1. TaCo3 (#194), elements: metals: r2SCAN lowest antisite pair formation energy 2.41 eV
2. PaNi5 (#191), elements: metals: r2SCAN (remark: another defect is cheaper) lowest antisite pair formation energy 4.17 eV
3. CsPt2Te3 (#59): r2SCAN+rVV10 lowest antisite pair formation energy 0.89 eV
4. WTeS (#186), elements: metals: r2SCAN lowest antisite pair formation energy 6.94 eV
5. VNiSi (#62), elements: metals: r2SCAN lowest antisite pair formation energy 1.86 eV
6. Mn2InSbO6 (#1), elements: metals: r2SCAN+U lowest antisite pair formation energy 0.03 eV
7. K2PdSnSe4 (#140), elements: metals: r2SCAN lowest antisite pair formation energy 2.33 eV
8. YMgO (#64): r2SCAN lowest antisite pair formation energy 2.62 eV
9. YFe2Ga2B (#123), elements: metals: r2SCAN lowest antisite pair formation energy 2.15 eV
10. defect chalcopyrite HgIn2Se4, elements: metals: r2SCAN+rVV10 lowest antisite pair formation energy 0.23 eV
11. YNiPt2 (#194), elements: metals: r2SCAN lowest antisite pair formation energy 0.49 eV
12. AgHgVO4 (C2/c), elements: metals: r2SCAN lowest antisite pair formation energy 0.32 eV